Within PET-MAD-S 1.6+D3(BJ) (machine-learned potential), Cs$_2$Ca$_2$Cl$_3$Br$_3$ [No. 25] (remark: without LO-TO splitting) is found to have a highest Γ-point phonon frequency of 278 1/cm.
zirconium orthosilicate [No. 4] was studied in optB86b-vdW, where its computed minimum vertical band gap equals 4.880 eV.
Within EAM (force field), CoAg2Al3 [P3m1] (-3% uniaxial strain along [1-100]) (remark: doubtful: it relaxed to a cell whose proportions differ from the given one's by over 8%) is found to have a mean atomic volume of 15.7 Å3/atom.
K$_2$TaNbO$_6$ [No. 6] (uniaxial strain ∥ [001]: +4.5%) was studied in HSE06@PBE, where its computed band gap equals 3.62 eV. In the lab, unstrained KTa0.5Nb0.5O3 (alloy) shows a band gap of 3.6 eV.
Ba$_2$TiTaO$_6$ [No. 123] was studied in PW91, where its mean atomic volume equals 13.6 Å3/atom.
TiTaSiGe [Cm] (+1.8% shear strain between [001] and [010]) was studied in PBE, where its mean nearest-neighbour distance equals 2.590 Å, its shortest Si–X distance (X in the first shell) equals 2.553 Å and its d$_{max}$ from Si to its first coordination shell equals 2.834 Å.
Pb$_2$CoZnS$_4$ [No. 123] (external pressure of 2 GPa) was studied in PBEsol, where its lattice parameter a equals 4.389 Å, its cell length c equals 9.597 Å, its mass density equals 5.990 g/cm3, its mean nearest-neighbour distance equals 2.346 Å, its shortest Zn–X distance (X in the first shell) equals 2.116 Å and its d$_{max}$ from Zn to its first coordination shell equals 2.116 Å.
Within PBEsol, an atomically thin sheet of copper(II) oxide (cell parameters taken from SnO) is found to have an electron work function of 5.84 eV.
Within PBE+U, Bi2TiAlO6 [P4/mmm] (at 9 GPa) is found to have a mean atomic volume of 11.3 Å3/atom.
Ge$_5$SiN$_8$ [No. 82] was studied in LDA, where its computed band gap equals 2.39 eV.
Within PBEsol, Zr$_5$C$_2$N$_3$ [No. 12] (uniaxial strain ∥ [100]: +1.5%) is found to have a mean density of states in a window of roughly ±0.2 eV centred on E$_F$ of 0.278 states/eV per atom, an E$_{strain}$ of 3.546 meV atom⁻¹ and a σ (uniaxial, tension positive) of 6.254 GPa.
LaLu5Al2O12 [Cm] was studied in PBEsol, where its mean atomic volume equals 12.7 Å3/atom.
Cd$_2$Mg$_6$S$_5$Se$_3$ [No. 156] (+3% (0001) biaxial strain) was studied in PBE+D3(BJ), where its effective mass of electrons equals 0.20 mₑ.
Within r2SCAN, Pd2Si [P63/mmc] (at 20 GPa) is found to have a computed band gap of 0.00 eV. Experimentally, Pd2Si (P-62m) at ambient pressure has a band gap of 0 eV (a metal, no gap).
Within GW (G0W0@LDA), titanium orthosilicate [No. 65] is found to have a computed minimum vertical band gap of 2.863 eV.
Within PBE+U, LiCrMn3O8 [R3m] is found to have a mean atomic volume of 11.0 Å3/atom.
Within PBE, Mg$_3$Hg$_5$O$_8$ [No. 6] is found to have a mean atomic volume of 15.7 Å3/atom.
Within r2SCAN, Hf$_3$WO$_8$ [No. 38] (remark: doubtful: it includes the strain energy of another functional's geometry) is found to have a formation energy from the elements of -3.25 eV atom⁻¹.
Within PET-OMAD-S+D3(BJ) (machine-learned potential), GeSiO4 [Cmmm] (-1.5% biaxial strain in the (001) plane) is found to have an E$_{strain}$ of 5.754 meV atom⁻¹ and an average of the two in-plane principal stresses (tension taken as positive) of -7.493 GPa.
SnGeSi2O8 [P1] (+0.8% uniaxial strain along [001]) was studied in PBE, where its mean atomic volume equals 17.7 Å3/atom.
Within PBEsol, sodium bismuth disulfide [No. 141] (+2% (001) biaxial strain) is found to have a hole effective mass (harmonic mean over directions) of 0.170 mₑ, an E$_{strain}$ of 8.660 meV atom⁻¹ and an average of the two in-plane principal stresses (tension taken as positive) of 2.874 GPa.
Pb3Ge13 [P3m1] was studied in PBE, where its mean atomic volume equals 27.3 Å3/atom.
K$_5$CuSe$_3$ [No. 189] was studied in HSE06, where its computed band gap equals 1.64 eV.
Within MACE-MPA-0 (machine-learned potential), Janus PtSSe [No. 156] (P3m1 ordered phase, 50% dissimilar pairs) (remark: doubtful: it includes the strain energy of another functional's geometry) is found to have an energy relative to the P3m1 ordering with 25% unlike pairs of -12.69 meV atom⁻¹.